First-principles data

Na₂Li₃Hg₂Bi₅ (space group #107)
functional: r2SCAN
magnetic moment per atom: 0.00 μB per atom

Hg₃TaClF₅ (space group #8)
functional: r²SCAN+rVV10
magnetic moment per atom: 0.00 μB per atom

ZnAl₂ (space group #164)
functional: PBEsol with the coupling to phonons
linear specific heat coefficient: 4.17 mJ/(mol K²)

BaB2C4 (space group Amm2)
functional: r2SCAN
ρ: 3.66 g/cm³
formation energy ΔE_cp relative to the most competing phases: 10 meV per atom
E_coh per atom: 6.70 eV/atom
density of states at the Fermi energy: 0.01 per eV per atom